* Sn5Si2C in P3m1: DFT-HSE06 volume per atom 26.0 Å3/atom
* Mg3O7Zn4 in R3m: SevenNet-l3i5 (machine-learned potential) volume per atom 12.3 Å3/atom
* ordered Ba0.5Ca0.5WO4 in I-4: AM05 volume per atom 15.0 Å3/atom
* TiTaW6 in Amm2: DFT-PBEsol volume per atom 15.8 Å3/atom
* Y2InSbTe6 in Cm: rVV10 volume per atom 34.7 Å3/atom
* BiCsS2 in R3m: MACE-MPA-0 (machine-learned potential) volume per atom 31.6 Å3/atom
* InZr5 in Cmmm: PET-OMat-S (machine-learned potential) volume per atom 22.8 Å3/atom
* MgHg4STe4 in I-4m2: DFT-HSE06 volume per atom 33.0 Å3/atom